Calculated properties

compound	space group	system	theory	remark	result
MoNi3	Pmmm	on the lattice of MoPt3	r²SCAN+rVV10	-	density of states within about 0.2 eV of the Fermi level 1.391 states/eV per atom; mean Fermi velocity 2.460 10⁵ m/s
La2Rh3Ge	No. 166	constrained to the Y2Rh3Ge lattice	r²SCAN	-	resistivity times mean free path, ρλ (along c) 10.15 10⁻¹⁶ Ω m²
B5N2PAs2	Cm	-	LDA	-	calculated smallest direct gap 1.046 eV
Ga2BP3	P3m1	-2.25% biaxial strain in the (0001) plane, other dimensions held	HSE06	-	calculated smallest direct gap 1.909 eV
ZrNbZn	No. 107	-	PBEsol+DMFT	-	calculated band gap 0.00 eV
Mn3FeAl4	No. 123	+3% equibiaxial strain in (110)	LDA	-	density of states within about 0.2 eV of the Fermi level 0.856 states/eV per atom; spin polarisation near the Fermi level -28.82 %; largest spin moment on one atom 1.980 μB
ScTaO4	No. 12	-	PBEsol	without LO-TO splitting	top optical phonon 860 cm-1
Ag2ZnSiTe4	No. 82	-	B1WC	-	calculated smallest direct gap 1.587 eV